bare NiAl(110), MoO2Cl2 adsorbed, 0.92 nm² cell
functional: r²SCAN+rVV10
remark: a structure isn't fully relaxed
shortest Mo–Ni distance between the molecule and the surface (Mo in the molecule, Ni in the surface): 2.22 Å
shortest O–Al distance between the molecule and the surface (O in the molecule, Al in the surface): 1.85 Å
shortest Cl–Al distance between the molecule and the surface (Cl in the molecule, Al in the surface): 2.35 Å
relative lengthening of the molecule's most elongated Mo-Cl bond upon adsorption: 14 %
net Bader charge of the adsorbed molecule: -2.13 e